Computed values

According to DFT (PBEsol), hexagonal TaAl (10-10) (P6_3/mmc) (12.6 Å thick layer) has a work function of 4.43 eV.
At the DFT (r2SCAN) level, hexagonal Hf6ZrTi2 (11-20) (P6/mmm) (9.7 Å thick layer) shows a surface energy σ of 1.97 J/m².
According to DFT (LDA), a two-dimensional crystal of monoclinic Sn2WMo2S10 (Cm) (thickness of 2 layers) has a calculated bandgap of 0.28 eV.
At the hybrid DFT (HSE06) level, a (001) film of In2HfO5 (about 11 Å thick (on the ordered crystal's own axes), with V for the outermost In) shows a magnetic moment of 0.25 Bohr magnetons per atom.
At the DFT (PBEsol) level, monoclinic Sc3In2Se6 (C2/m) shows a Debye temperature from elastic wave velocities of 266.4 K.
At the DFT (r2SCAN) level, the (11-20) surface of RbNbCl6 (R-3) (4.7 Å film) shows an ionization energy of 7.78 eV.
At the hybrid DFT (HSE06) level, a neutral V_S center (next to 1 Hg and 3 Zn) in trigonal Mg2HgZnS4 (P3m1) (32-atom cell, μi = μi(pure element)) (remark: doubtful: it includes the strain energy of another functional's geometry) shows an energy of formation of 2.42 eV.
At the PBE0 level, a neutral Cu_i center in monoclinic BaSe2O5 (barium diselenite) (C2/c) (periodic cell with 32 atoms) shows a calculated widest band gap in the vicinity of the Fermi level of 2.999 eV, a calculated occupied-unoccupied gap of 2.999 eV, a cell spin magnetic moment of 1 Bohr magnetons and a highest spin moment of any atom of 0.410 Bohr magnetons.
At the hybrid DFT (HSE06) level, AgLiCdSiS4 (I-4) shows a median photon energy hν for optical transitions of 7.675 eV.
According to HISS, tetragonal ScCuOS (1 0 0) (P4/nmm) (14.4 Å thick layer) (remark: doubtful: the cells may differ in a second way, such as a distortion that only some of them made, so their differences needn't come from the stated change) has a calculated bandgap of 3.07 eV.
According to r2SCAN+SOC, a neutral V_Si center in tetragonal GeSi4 (I4_1/a) (periodic cell with 40 atoms) has a calculated occupied-unoccupied gap of 0.000 eV.
According to MS-PBEl, hexagonal TiAl2 (P6_3/mmc) has a density of electronic states g(E) within roughly 0.4 eV on either side of the Fermi level of 0.446 states/eV per atom.
At the DFT (r2SCAN) level, Sc6WSi7 (P-1) (close pair) (remark: doubtful: the average over energy may be far from the value at the Fermi level itself, and can even change the other way) shows a density of electronic states g(E) within roughly 0.4 eV on either side of the Fermi level of 0.451 states/eV per atom.
At the DFT (r2SCAN) level, a neutral Mo-on-Nb antisite in Nb2MoCu (P4/mmm) (32-atom cell) shows an average outward relaxation of the first-neighbor shell around the defect of -0.018 Å and a maximum host-atom displacement of 0.048 Å.
At the r2SCAN+D3(BJ)-ATM level, monoclinic Sc2HfSiO7 (Cm) shows an ε∞ (isotropic average) of 3.561 and a directionally averaged long-wavelength refractive index of 1.887.
At the DFT (r2SCAN) level, rhombohedral PtNiF2 (11-20) (R-3m) (8.4 Å thick layer) (remark: doubtful) shows a density of electronic states g(E) within roughly 0.2 eV on either side of the Fermi level of 0.332 states/eV per atom and a spin polarization near EF of -76.27 %.